First-principles data

the study of adsorption in BEEF-vdW (on RPBE's structures) gives the (111) surface of Co21Ga2B6 (space group Fm-3m) a σ$_{BEEF}$-vdW(ΔE$_{ads}$(O)) of 0.23 eV.
the study of adsorption in BEEF-vdW (on RPBE's structures) gives the (0001) surface of PdSe (space group R-3m) a σ$_{BEEF}$-vdW(ΔE$_{ads}$(O)) of 0.10 eV, a standard deviation σ$_{BEEF}$ of the binding energy of adsorbed OOH of 0.33 eV and a Bayesian error estimate (BEEF-vdW) for the difference in oxygen and OOH adsorption energies of 0.25 eV.